DFT results

Formula & Symmetry & System & Theory & Result \\
\hline
alpha-germanium monotelluride & #160 & temperature: 600, bands: hse06, carriers: electrons, doping: 19 & perturbation theory (r2SCAN) & electronic permittivity, as AMSET was given it 31.2 \\
Mg$_8$Ni$_3$Mn$_2$O$_{13}$ & #1 & - & r2SCAN+U & bulk modulus 174 GPa \\
Pd$_2$Be$_3$B & #194 & - & r²SCAN & bulk modulus 194 GPa \\
CsKGa2O4 & Pbca & temperature: 300 & Boltzmann equation in PET-MAD, on a structure that the potential relaxed and DFT didn't & share of the lattice thermal conductivity that is tunnelling between modes at 300 K by the Boltzmann equation in a learned potential 53.24 %; share of the heat-carrying phonons' scattering that is by four-phonon collisions at 300 K by the Boltzmann equation in a learned potential 15.3 %; free path beyond which half of the heat is carried at 300 K by the Boltzmann equation in a learned potential 6.3 nm; lattice thermal conductivity along a at 300 K by the Boltzmann equation in a learned potential 1.04 W/(m K); lattice thermal conductivity along b at 300 K by the Boltzmann equation in a learned potential 0.99 W/(m K); lattice thermal conductivity along c at 300 K by the Boltzmann equation in a learned potential 1.27 W/(m K) \\
BaNb$_3$S$_6$ & #189 & - & r²SCAN & root-mean-square Fermi velocity 3.06 10⁵ m/s; plasma frequency along a 2.37 eV; plasma frequency along b 2.37 eV; plasma frequency along c 0.45 eV \\
manganese metavanadate & #12 & - & r2SCAN+U & shear modulus 27 GPa; Young's modulus 66 GPa \\
Ca$_2$Zr$_7$O$_{16}$ & #1 & - & r²SCAN & energy above competing phases 39 meV/atom \\
Sb$_2$O$_3$F$_3$ & #155 & - & r2SCAN+rVV10 & spin polarisation of the current, negative for the minority spin 0.00 %; root-mean-square Fermi velocity 6.90 10⁵ m/s; lowest plasma frequency of any direction 3.22 eV; resistivity times mean free path 29.2 10⁻¹⁶ Ω m²; resistivity times mean free path, along the best axis 24.2 10⁻¹⁶ Ω m²; resistivity times mean free path, along the worst axis 32.6 10⁻¹⁶ Ω m² \\
MgPtOsS$_4$ & #74 & temperature: 300 & Boltzmann equation in PET-MAD, on a structure that the potential relaxed and DFT didn't & mean lattice thermal conductivity at 300 K by the Boltzmann equation in a learned potential 11.50 W/(m K); lattice thermal conductivity in its best direction at 300 K by the Boltzmann equation in a learned potential 11.82 W/(m K); lattice thermal conductivity in its worst direction at 300 K by the Boltzmann equation in a learned potential 11.26 W/(m K); ratio of the best direction's lattice thermal conductivity to the worst's at 300 K by the Boltzmann equation in a learned potential 1.05; mean lattice thermal conductivity with one isotope of each element at 300 K by the Boltzmann equation in a learned potential 11.60 W/(m K); mean width of the phonons, as a share of their frequency, at 300 K by the Boltzmann equation in a learned potential 0.79 % \\
beryllium titanate & #148 & - & r2SCANh & calculated band gap 4.46 eV \\
Li2CN2 & Pnnm & - & r2SCAN+rVV10 & formation energy -0.75 eV per atom \\
Dy3Cu3Sb4 & I-43d & - & r²SCAN & density 8.92 g/cm³; energy above competing phases -5 meV/atom \\
PtSnO$_4$(110) surface & #13 & - & r²SCAN & surface energy 1.42 J/m² \\
In$_2$TiS$_5$(001) surface & #2 & - & r2SCAN+rVV10 & surface energy 0.38 J/m² \\
ScPSe$_4$ & #12 & - & HSEsol & calculated least direct gap 1.66 eV; density 4.14 g/cm³; energy above competing phases 9 meV/atom \\
spinel cadmium indium selenide & #227 & temperature: 300 & r2SCAN+rVV10 & lattice thermal conductivity in its best direction at 300 K by the Boltzmann equation in r2SCAN 2.84 W/(m K); mean lattice thermal conductivity with one isotope of each element at 300 K by the Boltzmann equation in r2SCAN 2.85 W/(m K); share of the heat-carrying phonons' scattering that is by four-phonon collisions at 300 K by the Boltzmann equation in r2SCAN 9.9 %; free path beyond which half of the heat is carried at 300 K by the Boltzmann equation in r2SCAN 81.1 nm; lattice thermal conductivity along a at 300 K by the Boltzmann equation in r2SCAN 2.84 W/(m K); lattice thermal conductivity along b at 300 K by the Boltzmann equation in r2SCAN 2.84 W/(m K) \\